Computed values

Calculations on the reaction Hf(OtBu)4 → Hf(OtBu)3* + OtBu* (Hf(OtBu)4 = tetrakis(tert-butoxo)hafnium) at a full inhibitor layer of butanethiol (bound by BuSH → C4H9S* + ½ H2; 6.1 per nm²), less one molecule per cell, on W (110), bare (in-plane cell area 1.48 nm²) with rev-vdW-DF2//r2SCAN+rVV10 (remark: not checked against measurements; a surface atom is drawn up, over an unknown barrier; from a constrained structure, not a true saddle; the reference layer relaxed to a lower form) yield a transition-state energy (relative to the separated reactants) of 6.10 eV, an activation barrier (from the adsorbed state) of 6.97 eV and a shift of the transition-state energy by the inhibitor (inhibited less uninhibited surface, each at its best site) of 8.33 eV.
Calculations on the reaction [C7H5O2]* + MoCl5 → Cl* + [C7H5O2]MoCl4* at a full inhibitor layer of benzoic acid (bound by PhCOOH → C7H5O2* + ½ H2; 5.6 per nm²) on bare TiN(100) (1.78 nm² cell) with r2SCAN+rVV10 (remark: not checked against measurements; from a constrained structure, not a true saddle; its electronic state is in doubt; the adsorbed precursor is ionized, so this holds only at about one per cell) yield an activation barrier (from the adsorbed state) of 9.66 eV.
With transition-state theory on r2SCAN+rVV10, we obtain for the reaction O-H* + HfCpCl3 → O-Hf(C5H5)Cl2* + HCl (HfCpCl3 = trichloro(cyclopentadienyl)hafnium) at a full inhibitor layer of acetylacetone (enol) (bound by Hacac + OH* → C5H7O2* + H2O; 3.3 per nm²) on amorphous HfO2 with 6.7 OH per nm² (1.19 nm² cell, gas at 10 Pa) (remark: not checked against measurements; a surface atom is drawn up, over an unknown barrier; an unconfirmed saddle; one patch of a glass that a learned potential made; with estimated vibrations) a log10 of the net rate per site in s⁻¹, ignoring competing reactions (150 °C) of -23.0, a log10 of the net rate per site in s⁻¹, ignoring competing reactions (250 °C) of -19.2 and a log10 of the net rate per site in s⁻¹, ignoring competing reactions (350 °C) of -16.5.
With transition-state theory on optB88-vdW//r2SCAN+rVV10, we obtain for the reaction Ru(EtCp)2 → C14H17Ru* + H* (by C-H scission; Ru(EtCp)2 = bis(ethylcyclopentadienyl)ruthenium) at a full inhibitor layer of benzenethiol (bound by PhSH → C6H5S* + ½ H2; 1.9 per nm²) on Ru (0001), bare (10 Pa gas pressure, 1.57 nm² cell) (remark: not checked against measurements; the inhibitors move aside, over an unknown barrier; with estimated vibrations) a Arrhenius activation energy of the reaction from the adsorbed state (250 °C) of 0.92 eV, a log10 of the rate constant of the reaction from the adsorbed state in s⁻¹ (250 °C) of 4.0, a log10 of the reverse rate constant in s⁻¹ (250 °C) of 11.4 and a log10 of the reaction probability per collision (250 °C) of -6.5.
Calculations on the reaction O-H* + SiH2I2 → O-SiHI2* + H2 at a full inhibitor layer of (dimethylamino)trimethylsilane (bound by SiMe3(NMe2) + H* → SiC3H9* + C2H7N; 2.8 per nm²), less one molecule per cell, on amorphous SiO2 surface with an OH density of 4.1 nm⁻² (10 Pa gas pressure, 1.45 nm² cell) with transition-state theory on optB88-vdW//r2SCAN+rVV10 (remark: not checked against measurements; a higher saddle may lie on the way; an unconfirmed saddle; one patch of a glass that a learned potential made; the slab has a lower form; with estimated vibrations) yield a log10 of the net rate per site in s⁻¹, ignoring competing reactions (250 °C) of -13.0, a log10 of the net rate per site in s⁻¹, ignoring competing reactions (400 °C) of -10.3 and a log10 of the net rate per site in s⁻¹, ignoring competing reactions (550 °C) of -8.6.
Calculations on the reaction Ru(EtCp)2 → C14H17Ru* + H* (by C-H scission; Ru(EtCp)2 = bis(ethylcyclopentadienyl)ruthenium) at a full inhibitor layer of aniline (bound by aniline → C6H6N* + ½ H2; 3.9 per nm²) on bare Cu(100) (1.01 nm² cell) with rev-vdW-DF2//r2SCAN+rVV10 (remark: not checked against measurements; crowded by its periodic images) yield an activation barrier (from the adsorbed state) of 2.97 eV.